First-principles data

LDA run on ZrTaSnS6 (space group Cm), sheet, 2 layers finished: electron work function = 5.87 eV
LDA run on SrMgScCd(110) surface (space group P4mm), 5.2 Å slab finished: electron work function = 3.35 eV
PBE run on CoPtSi4 (space group R-3m), (11-20) surface, 7.8 Å film finished: electron work function = 5.01 eV
r²SCAN run on Ca₂P(11-20) surface (space group R-3m), 6.2 Å slab finished: electron work function = 2.73 eV
PBE run on MnCo (space group P-6m2), (11-20) surface, 7.3 Å film (remark: doubtful) finished: electron work function = 4.49 eV
PBEsol run on CsCl-type FeRh(110) surface, 10.5 Å slab finished: electron work function = 4.94 eV
r²SCAN run on OsRuAs₄(110) surface (space group P2/m), 10.6 Å slab finished: electron work function = 4.96 eV
PBE run on Zr₂PdZn, (110)-oriented slab, around 10 Å in thickness finished: electron work function = 4.20 eV
PBEsol run on Al₂Cu(010) surface (space group Cmcm), 5.8 Å slab finished: electron work function = 4.49 eV
WC run on LiCoO₂(11-20) surface (space group P6₃mc), 7.1 Å slab finished: electron work function = 4.40 eV [measured: LiCoO2 (R-3m): work function = 4.36 eV (p-type)]
LDA run on ZrN, (10-10) film, about 8 Å thick finished: electron work function = 3.60 eV
revPBE run on NbIrSi(001) surface (space group Pnma), 10.9 Å slab finished: electron work function = 3.97 eV
PBEsol run on Sr3CrN3 (space group P63/m), (0001) surface, 13.1 Å film (remark: doubtful) finished: electron work function = 2.56 eV
optB88-vdW run on BiNbC₂ (space group R3m), 2D slab, layer count 4 (remark: doubtful) finished: electron work function = 5.92 eV
r2SCAN+rVV10 run on TiZrCN(110) surface (space group P4/mmm), 4.5 Å slab (remark: doubtful) finished: electron work function = 2.74 eV
LDA run on Ti2CO2 (space group I-4m2), (100) surface, 4.9 Å film finished: electron work function = 4.67 eV